| compound | symmetry | experiment | method | remark | result |
|---|---|---|---|---|---|
| U2SnN2 | I4/mmm | - | r²SCAN | - | U 6d partial density of states at the Fermi level per eV per U atom 0.19; U 5f partial density of states at the Fermi level per eV per U atom 1.84; Sn 5s partial density of states at the Fermi level per eV per Sn atom 0.011; Sn 5p partial density of states at the Fermi level per eV per Sn atom 0.31; N 2p partial density of states at the Fermi level per eV per N atom 0.027 |
| nickel ultraphosphate (NiP4O11) | P2_1/c, monoclinic | - | r2SCAN+U shifted to the HSE06 gap | - | direct absorption onset at α = 1 μm⁻¹ 6.90 eV; calculated E_onset − Eg 0.87 eV; direct absorption onset at α = 10 μm⁻¹ 8.10 eV; direct absorption coefficient at 589 nm 0.00 per μm; ideal solar cell efficiency for a 0.5 μm thick absorber with direct absorption only 0.0 % |
| Na3Y3MoO8 | C2/m, monoclinic | - | r2SCAN+U | - | dNN(Mo–O) 2.05 angstrom; dNN(Y–O) 2.25 angstrom; dNN(Na–O) 2.47 angstrom |
| CsRb3Bi2O5 | Cm, monoclinic | - | r2SCAN shifted to the HSE06 gap | - | direct absorption onset at α = 1 μm⁻¹ 4.03 eV; calculated E_onset − Eg 0.02 eV; direct absorption onset at α = 10 μm⁻¹ 4.18 eV; direct absorption coefficient at 589 nm 0.00 per μm; ideal solar cell efficiency for a 0.5 μm thick absorber with direct absorption only 0.0 % |
| Rb2MgSn | Cmcm, orthorhombic | - | HSE06 | - | calculated band gap 0.44 eV |
| Y2Ni7 | R-3m | - | r²SCAN | - | d(log moment)/d(log volume) 2.22; bulk modulus B 150 GPa |
| Rb3Mn2I2Cl5 | I4/mmm, tetragonal | - | r2SCAN+U+rVV10 | - | density of states effective mass for electrons 3.2 m_e; effective density of states at the conduction band edge at 300 K 1.5e+20 cm⁻³; gap to the next-higher conduction band in the same spin channel 0.00 eV; hole mass 3.4 m_e; m*_DOS,h 4.9 m_e; hole effective density of states (Nv) at 300 K 2.7e+20 cm⁻³ |
| CsIn3F10 | Pmma, orthorhombic | - | r2SCAN shifted to the HSE06 gap | - | RI (long-wavelength limit) 1.50; optical dielectric constant 2.25; real refractive index (589 nm) 1.51; birefringence in the long-wavelength limit 0.012; Δn at 589 nm 0.013; Abbe's number 76 |
| diarsenic triselenide (As2Se3) | R-3m, rhombohedral | As2Se3 (phase not stated): optical gap = 1.78 eV (single crystal, 298 K, photon energy where absorption coefficient is 100 cm-1) | r²SCAN | - | r2SCAN band gap without spin-orbit coupling 0.58 eV |
| Hf5Sn3S | P6_3/mcm, hexagonal | - | r²SCAN | - | ρλ along the worst axis 44.0 ×10⁻¹⁶ Ω m² |
| BiMgTiO5 | P2_1/c, monoclinic | - | r²SCAN | - | magnetization M 0.00 μ_B/atom |
| Sc2Cr2Co15 | R-3m, rhombohedral | - | r²SCAN | - | absolute value of the nuclear quadrupole coupling constant of chromium 17.0 MHz; highest nuclear quadrupole resonance frequency of chromium 8.50 MHz |
| C6H18O8P2Zn | C2/c | - | r2SCAN+rVV10 | - | ΔE(VB1–VB2) 0.00 eV |
| Li3BP2O8 | P-1, triclinic | - | r²SCAN | - | bulk modulus B0 71 GPa |
| Aurivillius-phase calcium bismuth tantalate | Cmc2_1, orthorhombic | - | r²SCAN | - | elastic constant C44 78.1 GPa; elastic constant C55 50.5 GPa; elastic constant C66 74.2 GPa |
| Ag2Nb4O11 | R3c, rhombohedral | - | r²SCAN | - | hydrostatic pressure coefficient of the energy gap -20.4 meV/GPa; calculated band gap volume deformation potential 3.15 eV; calculated direct-gap volume deformation potential aV 3.31 eV; bulk modulus B 154 GPa |
| Ca2YAg2Al7 | R-3m, rhombohedral | - | r²SCAN | - | Vzz at the Ag nucleus -3.25 ×10²¹ V/m²; Ag quadrupolar asymmetry parameter ηQ 0.00 |
| C6H16AuBF4N4 | C2/c | - | r2SCAN+rVV10 | - | ΔE(VB1–VB2) 1.18 eV |
| RbSrBr3 | R-3 | - | r2SCAN+rVV10 | - | ΔE_hull 54 meV per atom; E_coh 3.66 eV per atom; density 3.38 g/cm^3 |
| Ni3AsSe | Pmc2_1, orthorhombic | - | r²SCAN | elastically unstable | elastic constant C11 175 GPa; elastic constant C12 113 GPa; elastic constant C13 81.2 GPa; elastic constant C22 196 GPa; elastic constant C23 88.9 GPa; elastic constant C33 153 GPa |
| TaV2W2 | R-3m, rhombohedral | - | r²SCAN | - | bare intraband plasma frequency ħω_p 5.47 eV; minimum unscreened ħω_p over polarizations 5.37 eV; lowest plasmon energy ħω_pl 10.79 eV; LSPR quality factor −ε′/ε″ (λ = 633 nm) 0.04; solar absorptance αs (opaque) 36 %; visible transmittance T_vis at a film thickness of 10 nm 18 % |
| Lu2WO6 | C2/c, monoclinic | - | r2SCAN shifted to the HSE06 gap | - | RI (long-wavelength limit) 2.10; optical dielectric constant 4.41; real refractive index (589 nm) 2.14; birefringence in the long-wavelength limit 0.087; Δn at 589 nm 0.097; Abbe's number 34 |
| Y2Ag4Zn3 | Fmmm, orthorhombic | - | r²SCAN | - | Y 4d partial density of states at the Fermi level per eV per Y atom 1.09; Ag 4d partial density of states at the Fermi level per eV per Ag atom 0.041; Zn 3d partial density of states at the Fermi level per eV per Zn atom 0.010 |
| Y4Zr3O12 | P1, triclinic | - | r²SCAN | - | elastic constant C11 296 GPa; elastic constant C12 139 GPa; elastic constant C13 133 GPa; elastic constant C22 234 GPa; elastic constant C23 123 GPa; elastic constant C33 270 GPa |
| La2NiAu | P2_1/m, monoclinic | - | r²SCAN | - | plasma energy 4.06 eV; Fermi-surface rms average of vF 4.54 ×10⁵ m/s; bulk resistivity × electron mean free path 14.3 ×10⁻¹⁶ Ω m²; plasma frequency along the direction where it is lowest 3.70 eV; maximum Drude plasma frequency 4.51 eV; ρλ along the most favorable axis 11.8 ×10⁻¹⁶ Ω m² |
| SrRh2Ga2 | P4/nmm, tetragonal | - | r²SCAN | - | ρλ along the worst axis 41.9 ×10⁻¹⁶ Ω m² |
| C14H17NO3 | P-1, triclinic | - | r2SCAN+rVV10 | - | ΔE_hull 138 meV per atom; E_coh 4.85 eV per atom; density 1.37 g/cm^3 |
| KLiTiS3 | C2/c, monoclinic | - | r2SCAN+SOC | - | r2SCAN band gap with spin-orbit coupling 1.32 eV |
| BiNiCrO5 | P-1 | - | r2SCAN+U | - | average volume per atom 13.0 Å3/atom |
| SrAu2F8 | Pnnm, orthorhombic | - | r²SCAN | - | average volume per atom 16.7 Å3/atom |
| VNiIr | Cm, monoclinic | - | r²SCAN | - | average volume per atom 12.6 Å3/atom |
| MgNi5As2 | Immm | - | r²SCAN | - | ε1 at 633 nm -7.3; ε2 at 633 nm 20 |